Calculated properties

Crystal	Case	Functional	Remark	Result
vacant O site near the interface of the HfO2/SiO2 stack on the (001) face of Si	0.8 Å into the amorphous SiO2 from interface 3, the second interface of SiO2 with HfO2, at a site bonded to 2 Hf + 1 Si, Fermi level at the VBM of Si, against O2 molecules	HSE06	one site in one model; the defect moves or rebonds away from this site; not converged with the cell's size; not checked against measurements	formation energy for a defect charge of 0 5.20 eV
amorphous indium zinc oxide with an atomic In:Zn ratio of 1:2	O atom (neighbours Zn at 1.93 Å (which has 4 O), Zn at 1.94 Å (4 O), Zn at 2.01 Å (5 O), Zn at 2.46 Å (4 O)), sample from quench run 7, no defects, structurally rearranged to lower energy, line broadening of 1 eV, absolute energy scale set by the measured peak of ZnO	r2SCAN with a full core hole	not checked against measurements; a learned potential made the glass	O K-edge XANES peak height (absolute cross section, peak 1 of 2) 1.04 Mb; cross section at the 2nd of 2 maxima in the O K-edge NEXAFS 0.57 Mb
amorphous indium gallium zinc oxide with an atomic ratio of In:Ga:Zn = 2:3:1	O atom (bonded to 3 In and 1 Ga; 2.35 Å from the defect) at interstitial H (charge -1; as a hydroxyl; nearest metals In at 2.6 Å, In at 2.7 Å, In at 2.7 Å, In at 2.8 Å and In at 2.9 Å)	r2SCAN	such values missed their lab check; a learned potential made the glass; it may ionize in a larger cell; metals trap two of the electrons, and in HSE06 such forms are almost never as stable as charge +1; includes a lasting rearrangement of the glass	electric quadrupole coupling constant C_Q of the O-17 nucleus 2.89 MHz; EFG tensor asymmetry 0.30
ZrO2 + 6.25 at.% Sr (cation basis), orthorhombic Pbca, antipolar, with 3.12% of O sites empty to balance the dopant charge	in-plane lattice fixed to the polar phase's (001) plane at 0% biaxial strain, most stable orientation of this phase, one Zr30Sr2O62 special quasirandom structure	PBEsol	not checked against measurements	shortest pseudocubic lattice parameter 5.056 Å; second-longest pseudocubic lattice parameter 5.137 Å; longest pseudocubic lattice constant 5.279 Å